Calculated properties

DFT-PBEsol gives LaAgTe (lanthanum silver telluride) [P4/nmm] a DOS within ~0.2 eV of EF of 0.266 states/eV per atom. WC predicts that the Co-Au compound CoAu3 [P4/mmm] (remark: not the ground state) has a DOS within ~0.2 eV of EF of 1.012 states/eV per atom, an average Fermi velocity of 3.190 10⁵ m/s, a spin polarisation of the electronic states near the Fermi level of -67.25 % and a largest single-site spin moment (m_max) of 1.863 μ_B.